Calculated properties

formula  system  method  remark  computed mean energy of the third-lowest minority-spin impurity band in the gap (above the valence band edge) [eV]  computed bottom of the third-lowest minority-spin impurity band in the gap (above the valence band edge) [eV]  computed top of the third-lowest minority-spin impurity band in the gap (above the valence band edge) [eV]  filling of the third-lowest minority-spin impurity band in the gap [%]  share on Te of the third-lowest minority-spin impurity band in the gap [%]  share on Te's neighbors of the third-lowest minority-spin impurity band in the gap [%]
P63mc AlN containing 3.0×10²¹ cm⁻³ of Te_N substitutional defects (6.25% of N sites)  periodic array of neutral dopants, at the undoped r2SCAN lattice, no spin-orbit coupling  HSE06 on r2SCAN geometries  not checked against measurements; the structure may be peculiar to so small a cell  4.79  4.16  5.06  0.0  1  42